formula & symmetry & case & method & remark & result \\
\hline
amorphous In-Zn-O with In:Zn = 2:1 & - & In atom (bonded to 5 O; 2.51 Å from the defect) at an O vacancy (charge +2; the missing O was bonded to 3 In and 1 Zn; nearest metals Zn at 2.1 Å, In at 2.4 Å, In at 2.5 Å, In at 3.0 Å and Zn at 3.7 Å) & HSE06 on r2SCAN geometries & such values missed their lab check, which had only other elements; a learned potential made the glass; includes a lasting rearrangement of the glass & indium-115 quadrupolar coupling C_Q -410 MHz \\
amorphous In-Ga oxide (In:Ga = 1:5) & - & Ga atom (bonded to 4 O; 3.77 Å from the defect) at an O vacancy (charge 0; the missing O was bonded to 3 Ga; nearest metals Ga at 1.4 Å, Ga at 1.6 Å, Ga at 2.8 Å, Ga at 3.2 Å and Ga at 3.4 Å) & r2SCAN & such values missed their lab check; a learned potential made the glass & ⁷¹Ga NMR quadrupolar coupling parameter C_Q 13.2 MHz; asymmetry parameter η of the electric field gradient tensor 0.34 \\
anatase TiO$_2$ (101) (bulk I41/amd, free-standing slab, 6 cation layers) & - & 1 Ca_Ti and 1 V_O in a bare 2×1 cell of 39 Å², dopants in the first subsurface cation layer & LDA on r2SCAN+rVV10 geometries & not checked against measurements & solution energy (taking up rock-salt CaO and giving off rutile TiO2) 1.362 eV per Ca; change in vacuum-level offset upon doping (face nearer the dopants minus far face) -0.03 eV \\
diamond-cubic germanium & Fd$\bar{3}$m & sulfur–oxygen complex ($\mathrm{S_{Ge}}$–$\mathrm{O_{i}}$), at the measured lattice, charge +1, Cs symmetry, local vibrational mode: the 3rd highest of 3 & r2SCAN & the cell may be too small & Δω$_{harm}$ (³²S → ³⁴S, defect S atom) -6.9 1/cm \\
amorphous In-Zn-O with In:Zn = 5:1 & - & O atom (bonded to 4 In; 2.88 Å from the defect) at an O vacancy holding two H (charge +2; as one H on metal and a hydroxyl; the missing O was bonded to 3 In; nearest metals In at 1.9 Å, In at 2.2 Å, In at 2.7 Å, In at 3.1 Å and In at 3.3 Å) & r2SCAN & such values missed their lab check; a learned potential made the glass; the sign means little, as η is near 1 & nuclear quadrupole coupling constant C_Q of ¹⁷O -2.29 MHz; asymmetry parameter η of the electric field gradient tensor 0.99 \\
oxygen vacancy with incorporated chlorine near the interface between amorphous HfO$_2$ and the amorphous SiO$_2$ beneath it & - & 0.3 angstroms inside the HfO$_2$ (amorphous) from interface 1 & r2SCAN & one site in one model; the same calculation in HSE06 missed its lab check & E(+1/-1) − E$_V$, with E$_V$ of amorphous HfO$_2$ 3.07 eV \\
hafnium oxide & Pca2$_1$ & scandium–strontium complex ($\mathrm{Sc_{Hf}}$–$\mathrm{Sr_{Hf}}$), lowest-energy structure taken separately for each charge & r2SCAN & not checked against measurements & lowest principal value of the force dipole tensor at defect charge q = -1, Fermi level at the top of the valence band (positive when it dilates the crystal) 13.9 eV; middle principal elastic dipole moment at charge -1, Fermi level at VBM (sign convention: positive expands the crystal) 19.5 eV; largest eigenvalue of the defect force-dipole tensor at charge -1, with the Fermi level at the valence band edge (positive when the defect expands the lattice) 24.6 eV \\
NH$_2$NH on CH$_2$CHCH$_2$/Ir(111) at a precoverage of 2.9 CH$_2$CHCH$_2$/nm² & - & surface cell area 1.03 nm² & RPBE//rev-vdW-DF2 & the same calculation in rev-vdW-DF2 missed its lab check on clean surfaces; the layer rearranges into a higher form than its reference, and a lower one may exist & formation energy relative to NH$_3$(g) and H$_2$(g) 2.45 eV; ΔΔE_ads vs. clean surface (positive = weaker binding) 1.04 eV \\
BaF$_2$ surface with (111) orientation & - & reaction Ba* + 2 F* + 2 PMe3(g) → Ba vacancy + BaF2(PMe3)2(g) at a top Ba atom (originally bonded to 7 F), 1.48 nm² surface cell & HSE06-D3(BJ)//r2SCAN+rVV10 & not checked against measurements & overall reaction energy per atom removed 4.64 eV \\
hexagonal 2H-WSe$_2$ (P63/mmc) with Se sites 2.08% occupied by S (6.7×10²⁰ dopants/cm³) & - & layered bulk crystal, periodic neutral dopants, pristine r2SCAN+rVV10 cell, no SOC & r2SCAN on r2SCAN+rVV10 geometries & the same calculation in HSE06 missed its lab check & calculated doping-induced band gap change between the host-like band edges 0.001 eV \\
amorphous In-Ga oxide (In:Ga = 1:1) & - & In atom (bonded to 5 O; 3.51 Å from the defect) at an O vacancy (charge +2; the missing O was bonded to 1 In and 3 Ga; nearest metals Ga at 2.2 Å, Ga at 2.3 Å, Ga at 2.3 Å, In at 2.7 Å and Ga at 3.0 Å) & r2SCAN & such values missed their lab check, which had only other elements; a learned potential made the glass & indium-115 quadrupolar coupling C_Q 264 MHz; asymmetry parameter η of the electric field gradient tensor 0.46 \\
reduction [Cu(C$_9$H$_6$NO)(H$_2$O)$_3$]⁺ + e⁻ = [Cu(C$_9$H$_6$NO)(H$_2$O)] + 2 H$_2$O in aqueous solution & - & ligand, in any protonation state: 8-hydroxyquinolinate & r2SCAN-D4/SMD//B3LYP-D4 with 12 explicit outer waters & the method's mean absolute error on like measurements is 0.30 V & standard redox potential (vs. SHE) -0.18 V \\
normal Si-Si linkage near the interface of Si-lattice-matched strained Si$_{0.5}$Ge$_{0.5}$(001) with SiO$_2$ & - & 1.6 Å into the Si0.5Ge0.5 from interface 1, total charge 0, reaction: Si-Si + NH3 → Si-NH2 + H-Si & HSE06 & one path at one site in one model; the bonds that change differ from those named; an end point may not be fully relaxed; the start differs between HSE06 and r2SCAN; not checked against measurements & forward activation energy 2.66 eV; total-energy change from initial to final state 0.97 eV \\
reaction SiCH3* → CH3* + Si* on Si-terminated NiSi2(111) precovered with 5.2 CH3 per nm² & - & surface cell area 1.15 nm² & rev-vdW-DF2 & - & transition-state C–Si bond length for the bond being broken 2.26 Å; modulus of the imaginary harmonic frequency of the transition structure on a rigid slab 289 1/cm; net Bader charge of the adsorbate at the transition state -0.10 e; ZPE correction to E$_a$,fwd -0.06 eV \\
SrZrO$_3$ perovskite containing 1 strontium vacancy and 1 oxygen vacancy per 8 formula units & - & cell relaxed to zero stress, most favorable configuration found, in space group Pm & r2SCAN+rVV10 & not checked against measurements & O character of the VBM 0.96; Zr character of the CBM 0.56; O character of the CBM 0.30; Sr character of the CBM 0.13 \\
a-Si$_3$N$_4$ carrying 4.3 F and 4.3 NH per square nanometre & - & surface N atom (bonded to H and 2 Si, and to Al of the adsorbate; 0.8 Å below the adsorbate-free surface's top heavy atom) beside intact adsorbed AlMe3, at a coverage of 0.86/nm² & PBEsol ΔSCF on r2SCAN+rVV10 geometries & its lab check passed, but had no case like this; one small patch, and a learned potential made the glass; the surface is metastable, as it has a lower form & N 1s core ionization energy (relative to the vacuum level of the surface with no adsorbate, calibrated using one experimental peak) 403.50 eV; N 1s relative binding energy (substrate line set to zero) 0.57 eV \\